{"formula": "second transition state for In–N bond breaking in InN wet etching by aqueous HF with H3O⁺ (cluster model In(NH2)2(NH3)-NHIn(NH2)2(NH3))", "case": "3 further explicit waters, etchant at 1 mol/L, its parts already together, a path on which the metal first binds the new group; at this point: In-N breaks", "xc": "ωB97M-V/SMD//B3LYP-D4", "In-N Wiberg bond order (bond to the leaving group)": 0.07, "intrinsic atomic orbital charge on the central In [e]": 1.57, "intrinsic atomic orbital charge on the leaving N [e]": -1.05}